Calculated properties

Cu₂O (Pn3̄m) by optB88-vdW//rev-vdW-DF2 (remark: not checked against measurements) -> E_form -0.54 eV per atom [expt.: formation enthalpy = -170.7 kJ/mol (cuprite, 298.15 K)]